[DFT-PBEsol] orthorhombic Pd2Al (space group Pnma), Zn on the Al site (Zn_Al), 1-in-8 replacement: average DOS within approximately ±0.4 eV of the Fermi level = 0.356 states/eV per atom
[optB86b-vdW] tetragonal CaRhSiN (space group P4/nmm), neutral Si vacancy (V_Si), 32-atom host supercell: average DOS within approximately ±0.4 eV of the Fermi level = 0.237 states/eV per atom
[vdW-DF-cx] tetragonal FeIrO4 (space group I41md): average DOS within approximately ±0.4 eV of the Fermi level = 0.546 states/eV per atom, highest spin moment of any atom = 1.057 Bohr magnetons
[optPBE-vdW] monoclinic SrRuCuO5 (space group C2/c), neutral Sr vacancy (V_Sr), 32-atom host supercell: average DOS within approximately ±0.4 eV of the Fermi level = 0.604 states/eV per atom
[DFT-PBEsol] hexagonal Mg15Sb (space group P-6m2), Ag on the Mg site (Ag_Mg) (site 2 of 5), 1-in-45 replacement: average DOS within approximately ±0.4 eV of the Fermi level = 0.398 states/eV per atom
[DFT-PBEsol] monoclinic VSnS4 (space group P21/c), neutral S vacancy (Vac_S) (next to 1 S and 1 V), 24-atom host supercell: average DOS within approximately ±0.4 eV of the Fermi level = 0.469 states/eV per atom, spin polarization near the Fermi level = 44.59 %, total magnetization of the cell = 4.185 Bohr magnetons, highest spin moment of any atom = 1.220 Bohr magnetons
[OFR2] monoclinic RuCoNi6Si8 (space group Pm): average DOS within approximately ±0.4 eV of the Fermi level = 0.298 states/eV per atom
[mBEEF] tetragonal ScNb2Rh9 (space group P4/mmm), Pt on the Rh site (Pt_Rh) (site 4 of 4), dopant: Pt, 11.1%: average DOS within approximately ±0.4 eV of the Fermi level = 0.615 states/eV per atom
[DFT-r2SCAN] cubic YScPt2 (space group Fm-3m), Mn on the Sc site (Mn_Sc), 1-in-8 replacement: average DOS within approximately ±0.4 eV of the Fermi level = 0.520 states/eV per atom, spin polarization near the Fermi level = -1.63 %, total magnetization of the cell = 4.812 Bohr magnetons, highest spin moment of any atom = 4.566 Bohr magnetons
[vdW-DF2] Ti3InN (space group Cmmm), B substituting for N, 1 in 6: average DOS within approximately ±0.4 eV of the Fermi level = 0.721 states/eV per atom
[DFT-HSE06] tetragonal Ni7As2Te (space group I4/mmm), Zn on the Ni site (Zn_Ni) (12-fold site), dopant: Zn, 7.14%: average DOS within approximately ±0.4 eV of the Fermi level = 0.451 states/eV per atom
[DFT (LDA)] τ-MnAl (space group P4/mmm) (remark: doubtful: it relaxed to a cell whose proportions differ from the given one's by over 8%): average DOS within approximately ±0.4 eV of the Fermi level = 0.724 states/eV per atom, spin polarization near the Fermi level = -33.25 %, highest spin moment of any atom = 2.022 Bohr magnetons; vs experimental value: MnAl (τ, P4/mmm): ordered moment 1.94 μB (for Mn)
[DFT-HSE06] orthorhombic ordered W0.375Mo0.625 (space group Pmm2), Cr on the Mo site (Cr_Mo) (site 4 of 5), dopant: Cr, 20%: average DOS within approximately ±0.4 eV of the Fermi level = 0.396 states/eV per atom
[optB88-vdW] cubic SrRhAs (space group P213): average DOS within approximately ±0.4 eV of the Fermi level = 0.336 states/eV per atom
[DFT-PBEsol] La2Ir4ZnGe3 (space group P-4m2): average DOS within approximately ±0.4 eV of the Fermi level = 0.544 states/eV per atom
[DFT-HSE06] tetragonal CaAg2Zn2 (space group I4/mmm), neutral Ca vacancy (V_Ca), 25-atom host supercell: average DOS within approximately ±0.4 eV of the Fermi level = 0.362 states/eV per atom
[DFT-PBEsol] Mo2Mn3Co (space group R-3m): average DOS within approximately ±0.4 eV of the Fermi level = 1.187 states/eV per atom, GH = 145.0 GPa, polycrystalline Young's modulus (Hill) = 375.7 GPa, elastic stiffness coefficient c11 = 511.7 GPa, elastic stiffness coefficient c12 = 217.5 GPa, elastic stiffness coefficient c13 = 195.4 GPa
[r2SCAN+SOC] monoclinic Ti4GaGe7 (space group C2), neutral Ge vacancy (V_Ge) (site 2 of 5), 48-atom host supercell: average DOS within approximately ±0.4 eV of the Fermi level = 0.365 states/eV per atom
[DFT-PBEsol] tetragonal MgMnSn (space group P4/nmm), Zn on the Mg site (Zn_Mg), 1-in-8 replacement: average DOS within approximately ±0.4 eV of the Fermi level = 0.609 states/eV per atom, spin polarization near the Fermi level = -22.40 %, total magnetization of the cell = 17.86 Bohr magnetons, highest spin moment of any atom = 2.447 Bohr magnetons
[DFT-r2SCAN] Ti4W4C5 (space group R3m): average DOS within approximately ±0.4 eV of the Fermi level = 0.441 states/eV per atom
[AM05] orthorhombic PtSi (space group Pnma): average DOS within approximately ±0.4 eV of the Fermi level = 0.255 states/eV per atom
[DFT-PBEsol] tetragonal Fe2Co3Cu3 (space group P-4m2): average DOS within approximately ±0.4 eV of the Fermi level = 0.790 states/eV per atom, spin polarization near the Fermi level = -54.47 %, highest spin moment of any atom = 2.644 Bohr magnetons
[DFT-r2SCAN] La4PdRh3 (space group Cm): average DOS within approximately ±0.4 eV of the Fermi level = 0.459 states/eV per atom, GH = 18.68 GPa, polycrystalline Young's modulus (Hill) = 51.92 GPa, energy relative to the composition-weighted average of LaRh and LaPd in their Cmcm forms = -16.25 meV/atom, Poisson's ratio νH in the Hill approximation = 0.390, aggregate compressional wave velocity VP = 3.514 km/s
[DFT-HSE06] CuAl2-type AgIn2, Ta on the In site (Ta_In), 1-in-16 replacement: average DOS within approximately ±0.4 eV of the Fermi level = 0.393 states/eV per atom